{"compound": "NbIr5Ga4", "space_group": "P4/mmm, tetragonal", "system": "(110) surface, 4.2 Å thick film", "method": "PBEsol", "computed band gap [eV]": 0.0}
{"compound": "VZnHgGa", "space_group": "Pmmm, orthorhombic", "method": "r²SCAN", "computed band gap [eV]": 0.0}
{"compound": "Ag2TeCl6", "space_group": "R-3, rhombohedral", "method": "LDA", "computed band gap [eV]": 2.2}
{"compound": "K2Na2HgAs2", "space_group": "R-3m", "system": "(11-20) surface, 8.0 Å film", "method": "HSE06", "computed band gap [eV]": 0.9}